{"formula": "Co", "sg": "Fm-3m", "xc": "r²SCAN on rescaled PBEsol geometries", "remark": "not checked against measurements", "bulk ballistic conductance per unit area along [1-21] at 300 K [×10¹⁵ S/m²]": 1.27}
{"formula": "Cu2O(100) with 5.6 bridging OH/nm² (model of native copper oxide)", "case": "reaction [C2H5O]* + HfCl4 → Cl* + [C2H5O]HfCl3 at a full inhibitor layer of ethanol (bound by EtOH + OH* → C2H5O* + H2O; 5.6 per nm²), surface cell area 1.43 nm², p = 10 Pa", "xc": "transition-state theory on optB88-vdW//r²SCAN+rVV10", "remark": "not checked against measurements; a higher saddle may lie on the way; an unconfirmed saddle; other bonds change too; with estimated vibrations", "log10(k_−1/s⁻¹) for the reverse step at 250 °C": -3.3}
{"formula": "bare α-Al2O3(0001)", "case": "ordered monolayer of the phosphonic acid C12H27O3P (R-PO(OH)2 → RPO3H* + H*, R = dodecyl, H* on a surface anion), 3.41 molecules per nm², 2 per cell", "xc": "BEEF-vdW on rev-vdW-DF2 geometries", "remark": "not checked against measurements; protons moved, so the layer isn't quite the equation's product; includes a rearrangement of the surface", "reaction energy per molecule relative to the uncoated surface and gas-phase molecules (negative = favorable) [eV]": -4.07}
{"formula": "perovskite CaTiO3 containing 1 Ca vacancy and 2 interstitial H per 8 formula units", "case": "most favorable arrangement found, P1 symmetry, no external stress", "xc": "HSE06 on r²SCAN+rVV10 geometries", "remark": "not checked against measurements", "computed VBM–CBM gap [eV]": 4.04}
{"formula": "InGaZnO4 in the amorphous phase", "case": "In atom (neighbours O at 2.07, 2.12, 2.15 and 2.28 Å; H at 1.89 Å; nearest metal Ga at 3.14 Å; 1.89 Å from the defect) at interstitial H (charge -1; as H on metal; nearest metals In at 1.9 Å, In at 2.0 Å, Ga at 3.2 Å, Ga at 3.3 Å and Ga at 3.4 Å)", "xc": "LAK ΔSCF on r²SCAN geometries", "remark": "not checked against measurements; a learned potential made the glass; usually not the lowest form at this charge; includes a lasting rearrangement of the glass; without the cell's charged background, about 0.2 eV higher per unit of positive charge", "ΔE_B(In 3d) with respect to the pristine-film In average [eV]": 0.23}
{"formula": "acidic Si–O hydrolysis (cluster: Si(CH3)2F-OSiH3, model for: low-k SiCOH, etchant: aq. H3O⁺)", "case": "3 added explicit waters, c(etchant) = 1 mol/L, along the associative path", "xc": "ωB97M-V/SMD//B3LYP-D4", "remark": "this method missed its lab check; probably too high, as the hydronium must stay beside the bond", "relative electronic energy of the pre-reactive complex (separated reactants set to zero) [kJ/mol]": -27.0, "ΔE_elec of TS1 (Si–O formation, 2 H transfers) vs. separated reactants [kJ/mol]": 32.5, "E_el(product complex) − E_el(separated reactants) [kJ/mol]": -13.7}
{"formula": "Ga2O3 in the amorphous phase", "case": "Ga atom (bonded to 4 O; 3.14 Å from the defect) at an O vacancy (charge 0; the missing O was bonded to 3 Ga; nearest metals Ga at 1.6 Å, Ga at 1.6 Å, Ga at 3.0 Å, Ga at 3.1 Å and Ga at 3.8 Å)", "xc": "LAK on r²SCAN geometries", "remark": "such values missed their lab check; a learned potential made the glass; the sign means little, as η is near 1", "⁷¹Ga C_Q [MHz]": -28.6}
{"formula": "the aqueous reaction CH3COOH + Sn(OH)3(OSn(OH)3) → Sn(OH)3(OC(O)(CH3)) + Sn(OH)4", "case": "undissociated molecules at 1 mol/L in pure water, no explicit solvent", "xc": "PBE0-D3(BJ)/SMD//B3LYP-D4", "remark": "checked against only a few measurements", "Gibbs free energy of reaction at 25 °C [kJ/mol]": 12.0}
{"formula": "Ti(OiPr)4 adsorbed on 4H-SiC(0001), with one OH on each top Si atom", "case": "molecularly adsorbed at 0.56 per nm²", "xc": "r²SCAN+rVV10", "remark": "not checked against measurements; an idealized termination", "adsorbate binding energy E_b (more negative = stronger binding) [eV]": -1.15}
{"formula": "gaseous ZrClI", "case": "name: chloroiodozirconium", "xc": "ωB97X-D3(BJ)", "Zr Hirshfeld charge [e]": 0.42, "Cl Hirshfeld charge [e]": -0.24, "I Hirshfeld charge [e]": -0.19, "Hirshfeld spin population on the Zr atom": 1.93, "Hirshfeld spin population on the Cl atom": 0.03, "Hirshfeld spin population on the I atom": 0.04}
{"formula": "α-cristobalite SiO2(101) with 4.9 Q³ silanols/nm²", "case": "C atom (bonded to 3 H and C; one of 6 alike) of intact adsorbed Al(iBu)3, surface coverage 0.61 nm⁻²", "xc": "r²SCAN ΔSCF on r²SCAN+rVV10 geometries", "remark": "its lab check passed, but had no case like this", "C 1s BE (vs. E_vac of the adsorbate-free surface, one-point calibration to experiment) [eV]": 289.52}
{"formula": "trigonal Al3Pt2", "sg": "P-3m1", "case": "random distribution of aluminum vacancies, c = 6.0/100 per lattice site, or 10% relative to Al sites only", "xc": "r²SCAN on PBEsol geometries", "density of states at the Fermi level [states/(eV atom)]": 0.27}
{"formula": "cyclo-C(CHCH)CHCHCHCH adsorption structure on Ni(111)", "xc": "rev-vdW-DF2", "sum of net atomic Bader charges over the adsorbate [e]": -0.69, "ΔΦ (after minus before adsorption) at one adsorbate per 0.85 nm² [eV]": -1.16, "highest unscaled harmonic adsorbate frequency ω_max [cm-1]": 3096}
{"formula": "hydroxylated wurtzite ZnO(0001) (5.6 bridging OH/nm²)", "case": "O atom (in ClMoO2; bonded to Mo) of the adsorbed product of the step O-H* + MoO2Cl2 → O-MoO2Cl* + HCl, surface coverage 0.92 nm⁻²", "xc": "r²SCAN ΔSCF on r²SCAN+rVV10 geometries", "remark": "its lab check passed, but had no case like this; the slab has an unscreened polarization field; the slab's own field lowers the top's lines by roughly 0.2 eV against the substrate's; the product may have lower forms; less sure, as electrons probably drifted into a level that the hole pulls down", "O 1s BE (vs. E_vac of the adsorbate-free surface, one-point calibration to experiment) [eV]": 534.02, "ΔE_B(O 1s) relative to the substrate line [eV]": 0.75}
{"formula": "amorphous MoO3 with 4.1 OH per nm² (a model of molybdenum's native oxide)", "case": "reaction O-H* + HfI4 → O-HfI3* + HI, 1.46 nm² cell, gas at 10 Pa", "xc": "transition-state theory on optB88-vdW//r²SCAN+rVV10", "remark": "r2SCAN+rVV10 missed its lab check on sticking probabilities; includes a rearrangement of the surface; one patch of a glass that a learned potential made", "Arrhenius activation energy of the reaction from the adsorbed state at 250 °C [eV]": 0.58, "common logarithm of the forward reaction rate coefficient (per second, from the adsorbed state) at 250 °C": 8.0}
{"formula": "gas-phase dissociative ionization e⁻ + SiMe3(iBu) → SiMe2(iBu)⁺ + CH3 + 2 e⁻", "xc": "PBE0-D3(BJ)//ωB97X-D3(BJ)", "remark": "not checked against measurements", "0 K thermochemical threshold energy [eV]": 9.70}
{"formula": "gaseous ZrCl3(Me-amd)", "case": "name: trichloro(N,N'-dimethylacetamidinato)zirconium", "xc": "binary-encounter-Bethe (BEB) theory on Hartree-Fock orbitals with an ωB97M-V threshold", "remark": "not checked against measurements; Hartree-Fock's electronic state may differ from DFT's", "total electron-impact ionization cross section at 10 eV [Å²]": 0.201, "total electron-impact ionization cross section at 12 eV [Å²]": 0.549, "total electron-impact ionization cross section at 15 eV [Å²]": 3.03, "total electron-impact ionization cross section at 20 eV [Å²]": 8.72, "total electron-impact ionization cross section at 30 eV [Å²]": 17.1, "total electron-impact ionization cross section at 50 eV [Å²]": 24.2}
{"formula": "F_O defect in a-In-Ga-Zn-O with a cation ratio of In:Ga:Zn = 2:1:3", "case": "site: O, original bond lengths: O–Zn 1.98 and 2.08 Å, O–In 2.17 and 2.22 Å", "xc": "r²SCAN", "remark": "a learned potential made the glass; not checked against measurements; one site in one model; in a larger cell the conduction band may take its electrons", "(-/+) transition level below the conduction band [eV]": -1.27}
{"formula": "the gas-phase dissociation BBr3(CO) → BBr2(CO) + Br", "xc": "B2GP-PLYP-D3(BJ)//ωB97X-D3(BJ)", "remark": "not checked against measurements", "ΔE_diss(0 K) [eV]": 2.71}
{"formula": "gas-phase dissociative electron attachment e⁻ + TMCTS → C4H15O4Si4 (SMILES C[Si]1O[SiH](C)O[SiH](C)O[SiH](C)O1) + H⁻", "case": "parent molecule: 2,4,6,8-tetramethylcyclotetrasiloxane", "xc": "r²SCAN-D4//ωB97X-D3(BJ)", "remark": "not checked against measurements", "0 K thermochemical threshold energy [eV]": 3.15}
{"formula": "gaseous Zr(NH2)⁺", "case": "triplet, cation of: amidozirconium", "xc": "ωB97X-D3(BJ)", "Zr–N distance [angstrom]": 1.945}
{"formula": "amorphous HfO2 with 6.7×10¹⁴ F atoms/cm²", "case": "reaction Hf* + 4 F* + 2 SiI4(g) → Hf vacancy + HfF2I2(g) + 2 SiFI3(g) at a top Hf atom (originally bonded to 5 F and 1 O), periodic surface cell, 1.19 nm² in area", "xc": "RPBE//r²SCAN+rVV10", "remark": "r2SCAN+rVV10 missed its lab check on which materials etch; one patch of a glass that a learned potential made; the surface is metastable, as it has a lower form", "overall energy of reaction per atom etched [eV]": 1.27}
{"formula": "bare Mo(110) surface", "case": "reaction SiMe2(nOct)(NMe2) → C12H28NSi* + H* (by C-H scission; SiMe2(nOct)(NMe2) = (dimethylamino)dimethyl(octyl)silane), surface cell area 1.54 nm², p = 10 Pa", "xc": "transition-state theory on r²SCAN+rVV10", "remark": "this method missed its lab check on sticking probabilities; assumes that the H is carried off; crowded by its periodic images", "base-10 logarithm of the per-site net rate in s⁻¹ at 150 °C, assuming no competing reactions": 4.2, "base-10 logarithm of the per-site net rate in s⁻¹ at 250 °C, assuming no competing reactions": 4.2, "base-10 logarithm of the per-site net rate in s⁻¹ at 350 °C, assuming no competing reactions": 4.2, "base-10 logarithm of the per-site net rate in s⁻¹ at 450 °C, assuming no competing reactions": 4.1}
{"formula": "the gas-phase reaction AlCl2(OiPr) → AlCl2(OH) + propene", "xc": "CCSD(T)//PBE0-D3(BJ)", "remark": "not checked against measurements", "one-step activation enthalpy at 298 K [kJ/mol]": 253.0}